According to r²SCAN on HSE06 geometries, a nearest-neighbor Al$_{\mathrm{Si}}$–C$_{\mathrm{N}}$ pair in β-Si$_{3}$N$_{4}$ (charge +1, spin 1/2, on the N site with 3 Si at a mean 1.73 Å, about C1 symmetry, nucleus: Si with 4 N at 1.70 to 1.90 Å, 2.72 Å from the atom with the most spin) (remark: the isotropic part lacks core polarization) has an isotropic ²⁹Si hyperfine coupling a of -15.6 MHz and an axial ²⁹Si hyperfine coupling b (A∥ = a + 2b) of -1.96 MHz.
According to r²SCAN on HSE06 geometries, a nearest-neighbor Ge$_{\mathrm{Si}}$–Zn$_{\mathrm{Si}}$ pair in diamond cubic Si (charge +1, spin 3/2, about C3v symmetry, nucleus: Si with 4 Si at 2.36 Å, 5.92 Å from the atom with the most spin, mean of 3 alike) (remark: the ground state is unsure; probably depends on the cell's size; sensitive to the k-mesh; the isotropic part lacks core polarization) has an isotropic ²⁹Si hyperfine coupling a of -4.05 MHz and an axial ²⁹Si hyperfine coupling b (A∥ = a + 2b) of -1.48 MHz.